DFT results

With r²SCAN, we obtain for SrBi2NiSe5 (Pnma) a total magnetic moment per atom of 0.00 Bohr magnetons per atom. With r2SCAN+rVV10, we obtain for the bismuth aluminum telluride BiAl3Te6 (P-1) a total magnetic moment per atom of 0.00 Bohr magnetons per atom. Calculations on Be15P10Si2 (Imm2) with r²SCAN yield a total magnetic moment per atom of 0.00 Bohr magnetons per atom. Calculations on As2HgO6 (P-31m) with r2SCAN+rVV10 yield a total magnetic moment per atom of 0.00 Bohr magnetons per atom. Calculations on CaZnSnN2 (Pbca) with r²SCAN yield a total magnetic moment per atom of 0.00 Bohr magnetons per atom. Calculations on the hafnium niobium oxide HfNb2O7 (Pnna) with r2SCAN+rVV10 yield a total magnetic moment per atom of 0.00 Bohr magnetons per atom. With r2SCAN+U, we obtain for Ga2O3 (C2/c) a total magnetic moment per atom of 0.00 Bohr magnetons per atom. Calculations on the lanthanum aluminum oxide LaAl3O6 (Cmc2_1) with r2SCAN+rVV10 yield a total magnetic moment per atom of 0.00 Bohr magnetons per atom. With r2SCAN+U, we obtain for rhombohedral FeF3 (R-3c) a total magnetic moment per atom of 0.00 Bohr magnetons per atom. With r2SCAN+rVV10, we obtain for InGeTe (R-3m) a total magnetic moment per atom of 0.00 Bohr magnetons per atom. Calculations on GaSbSe2Zn2 (P-3m1) with r2SCAN+D4 yield a total magnetic moment per atom of 0.00 Bohr magnetons per atom. With r2SCAN+U, we obtain for Cu4FeGa3O11Rh2 (P3m1) (remark: the magnetic order is undecided) a total magnetic moment per atom of 0.00 Bohr magnetons per atom.